DFT results

When SnGe2O6 (C2) is calculated with optB86b-vdW (remark: doubtful: it includes the strain energy of another functional's geometry), the energy of mixing from GeO2 and SnO2 in the R32 structure is -5.764 meV/atom.